monoclinic La₂PNSe₄ (space group P2₁) | r2SCAN+rVV10 | density ρ: 5.49 g/cm3 | energy relative to the most stable decomposition products: 50 meV per atom | crystal binding energy relative to isolated atoms: 5.03 eV atom⁻¹
cubic InMgLa₂ (space group Pm3̄m) | r²SCAN | magnetization M: 0.0 μB per atom
LiMn2Pd3 (space group P4/mmm) | r²SCAN | density ρ: 8.51 g/cm3 | energy relative to the most stable decomposition products: 11 meV per atom | crystal binding energy relative to isolated atoms: 3.88 eV atom⁻¹ | DOS at E_F: 0.32 per eV per atom
orthorhombic VGa₂LiN₄ (space group Pmn2₁) | r²SCAN | magnetization M: 0.0 μB per atom
orthorhombic NbAu₂BaS₄ (space group I222) | r²SCAN | computed VBM–CBM gap: 0.3 eV
TcMn6Os (space group P-6m2), (0001) surface, no spin | PBEsol | E_surf: 3.0 J/m²
cubic GaTiMn₂ (space group Fm3̄m), double counting: fixed, bands: pbesol, kelvin: 600 | PBEsol+DMFT at 600 K with a fixed double counting | magnetic-ion character at the poorer band edge in DMFT, set to 0 if gapless or if a wide band determines the gap: 0.00 %
orthorhombic FeB₂ (space group Pmmn), compare: mixture | PBEsol against the same mixture relaxed again | energy above the competing phase assemblage at the GGA-PBEsol level: -37 meV per atom
Zr2MnB6 (space group Pbam) | r²SCAN | V/N: 9 Å³ per atom
corundum-type In₂O₃ (space group R3̄c) | r2SCAN+rVV10 | density ρ: 7.29 g/cm3 | crystal binding energy relative to isolated atoms: 4.66 eV atom⁻¹; vs measured: density = 7.31 g/cm³ (corundum type, calculated from cell); In2O3 (Ia-3): cohesive energy = 4.46 eV per atom (heats of formation)
triclinic ScPbF₇ (space group P1̄) | r²SCAN | magnetization M: 0.0 μB per atom
orthorhombic BiRhCo (space group Cmcm) | r2SCAN+rVV10 | magnetization M: 0.0 μB per atom
orthorhombic ScNi₂ErO₅ (space group Pbam) | r2SCAN+U (remark: 4f moments left out; the magnetic order is undecided) | magnetization M: 0.2 μB per atom
monoclinic Sn₆Ag₃As (space group P2₁/m), treated as non-magnetic | r²SCAN | V/N: 28 Å³ per atom
orthorhombic CrInO₄ (space group Cmcm) | r2SCAN+U (remark: the magnetic order is undecided) | magnetization M: 0.0 μB per atom
monoclinic Li₂₄Zr₆O₂₉ (space group Cm) | HSE06 | computed direct band gap: 4.87 eV
hexagonal MnLi₄O₃ (space group P6₃/mmc) | r2SCAN+U | energy gain of the lowest magnetic state found (collinear or noncollinear) over the trial's own order: 9.8 meV per magnetic atom | frozen-geometry noncollinear (NCL) energy gain: 12.5 meV per magnetic atom | angle between the closest noncollinear magnetic moments: 120 deg | noncollinear (NCL) energy gain ΔE vs. the lowest collinear (CL) state: 9.8 meV per magnetic atom | E(lowest coplanar or collinear) − E(noncoplanar): 0.0 meV per magnetic atom | E_FM − E_min (minimum over collinear and non-collinear orders): 133 meV per magnetic atom
alpha-Ca₂SiO₄ (space group P3̄m1) | DD-RSH-CAM | computed lowest direct band-to-band transition energy minus band gap in DD-RSH-CAM: 0.00 eV
cubic AlGaSc₂ (space group Fm3̄m) | r²SCAN | K_0: 82 GPa
trigonal CrSeI (space group P3̄m1) | r2SCAN+rVV10 | density ρ: 5.51 g/cm3 | crystal binding energy relative to isolated atoms: 3.33 eV atom⁻¹
monoclinic H₆B₈O₁₅ (space group Pc) | r2SCAN+rVV10 | V/N: 7 Å³ per atom
CuSc2O3(TeO3) (space group P21/c) | r2SCAN+rVV10 | maximum magnetic moment on an individual atom: 0.65 μ_B | μ_0M_s: 0.00 T | E(lowest non-FM order) − E(FM): -5 meV per magnetic atom
tetragonal TaFe₂Ca₂N₅ (space group P4̄2₁m) | r²SCAN | density ρ: 4.86 g/cm3 | energy relative to the most stable decomposition products: 158 meV per atom | crystal binding energy relative to isolated atoms: 5.33 eV atom⁻¹
BaSrHfTiO6 (space group F-43m) | r²SCAN | density ρ: 6.86 g/cm3 | energy relative to the most stable decomposition products: 31 meV per atom | crystal binding energy relative to isolated atoms: 6.72 eV atom⁻¹